Computed values

| compound | space group | method | result |
|---|---|---|---|
| rhombohedral Ti$_5$Fe$_2$Ru$_8$Sn$_2$Si$_3$ | R$\bar{3}$m | r2SCAN+rVV10 | density 9.02 g/cm³; energy above competing phases 41 meV/atom; cohesive energy 6.20 eV/atom |
| triclinic Na$_8$Mg$_2$In$_4$SnGeTeSe$_4$S$_{11}$ | P1 | r2SCAN meta-GGA | density 3.17 g/cm³; energy above competing phases 46 meV/atom; cohesive energy 3.36 eV/atom |
| hexagonal La$_7$Pd$_3$ intermetallic | P6$_3$mc | BEEF-vdW | density 6.83 g/cm³; states at Fermi level 1.32 per eV per atom |
| rhombohedral molybdenum nitride (Mo$_3$N$_4$) | R$\bar{3}$m | r2SCAN meta-GGA | density 8.38 g/cm³; cohesive energy 5.60 eV/atom; states at Fermi level 0.243 per eV per atom |
| cubic Pt$_3$Al$_7$ intermetallic | Im$\bar{3}$m | r2SCAN meta-GGA | density 7.73 g/cm³; energy above competing phases 62 meV/atom; cohesive energy 5.03 eV/atom; states at Fermi level 0.27 per eV per atom |
| triclinic WTe$_5$S$_4$O$_{30}$ | P$\bar{1}$ | r2SCAN+D4 | density 4.77 g/cm³ |
| triclinic gallium titanium oxide (GaTi$_3$O$_8$) | P$\bar{1}$ | r2SCAN+U | density 4.57 g/cm³; energy above competing phases 104 meV/atom |
| tetragonal Lu$_3$Si$_6$N$_{11}$ | P4bm | r2SCAN meta-GGA | density 6.05 g/cm³; energy above competing phases 28 meV/atom; cohesive energy 6.17 eV/atom |
| monoclinic Sr$_2$Fe$_2$GeO$_7$ | P2$_1$ | r2SCAN+U | density 4.37 g/cm³; energy above competing phases 4 meV/atom |
| hexagonal tantalum gold nitride (Ta$_3$Au$_2$N$_2$) | P6$_3$/mmc | r2SCAN meta-GGA | density 16.72 g/cm³; cohesive energy 6.39 eV/atom; states at Fermi level 0.639 per eV per atom |
| K2CaMg5Sn4Sb6O30 | P3 | r2SCAN+rVV10 | density 5.37 g/cm³; energy above competing phases 41 meV/atom; cohesive energy 4.79 eV/atom |
| tetragonal Sr$_5$Ir$_4$As$_4$Br$_2$F$_4$ | P4/nmm | r2SCAN+rVV10 | density 7.81 g/cm³; energy above competing phases -5 meV/atom; cohesive energy 5.23 eV/atom; states at Fermi level 0.22 per eV per atom |
| ScMgTi2Al3 | P-6m2 | r2SCAN meta-GGA | density 3.23 g/cm³; cohesive energy 3.96 eV/atom; states at Fermi level 0.649 per eV per atom |
| hexagonal rhenium osmium iridium hydride (ReOs$_3$Ir$_3$H$_6$) | P6$_3$/m | r2SCAN meta-GGA | density 17.85 g/cm³; cohesive energy 4.73 eV/atom; states at Fermi level 0.465 per eV per atom |
| monoclinic gold niobium sulfide (AuNb$_7$S$_{16}$) | P2/c | r2SCAN+rVV10 | density 4.79 g/cm³; cohesive energy 5.20 eV/atom; states at Fermi level 0.243 per eV per atom |
| tetragonal niobium oxide (Nb$_5$O$_4$) | I4/m | DFT (PBEsol) | density 8.47 g/cm³; energy above competing phases 335 meV/atom; states at Fermi level 0.45 per eV per atom |